Computed values

* monoclinic HfO2 (P21/c), W on Hf's site next to a vacancy of O, charge +1, spin 1/2, on the O site with 4 Hf at a mean 2.20 Å, about C1 symmetry, nucleus: Hf with 6 O at 2.04 to 2.20 Å, 3.4 Å from the atom with the most spin: HSE (remark: hardly checked against measurements for such a metal; the isotropic part lacks core polarization) principal ¹⁷⁷Hf hyperfine value (smallest in size) -19.6 MHz, principal ¹⁷⁷Hf hyperfine value (middle in size) -20.8 MHz, principal ¹⁷⁷Hf hyperfine value (largest in size) -25.8 MHz